Simulation summary

## β-molybdenum digermanide (I4/mmm, no. 139), (001) slab, slab: large
r²SCAN results
E_ads(H) from r2SCAN: -0.03 eV
E_ads(S) from r2SCAN: -1.07 eV
E_ads(H) − E_ads(S) (r2SCAN): 1.04 eV

## Pd9Si2 (Pnma, no. 62)
r²SCAN results
E_ads(H) from r2SCAN: -0.55 eV
E_ads(S) from r2SCAN: -2.00 eV
E_ads(H) − E_ads(S) (r2SCAN): 1.45 eV

## Ir9O (C2/m, no. 12), (001) slab, slab: large
r²SCAN results
E_ads(H) from r2SCAN: -0.45 eV
energy of adsorption of CH3 (r²SCAN meta-GGA): 0.74 eV
difference in adsorption energy (H minus CH3) at the r2SCAN level: -1.19 eV

## Ta3Fe2Ru2 (I4/mmm), (001) surface, slab: large
r²SCAN results
E_ads(H) from r2SCAN: -0.59 eV

## ZrRuTe4 (P21/m, no. 11), (001) slab, slab: large
r²SCAN results
E_ads(H) from r2SCAN: 0.25 eV
energy of adsorption of OOH (r²SCAN meta-GGA): 4.05 eV
difference in adsorption energy (H minus OOH) at the r2SCAN level: -3.80 eV

## Ti3AlGeSi4 (I41/amd, no. 141), (001) slab
r²SCAN results
E_ads(H) from r2SCAN: -0.27 eV

## W10Ga2C9 (P-6m2), (0001) surface, slab: large
r²SCAN results
E_ads(H) from r2SCAN: -0.75 eV

## BaSrGe (Pnma, no. 62), (001) slab
r²SCAN results
E_ads(H) from r2SCAN: -0.33 eV
energy of adsorption of NH2 (r²SCAN meta-GGA): -0.95 eV
difference in adsorption energy (H minus NH2) at the r2SCAN level: 0.62 eV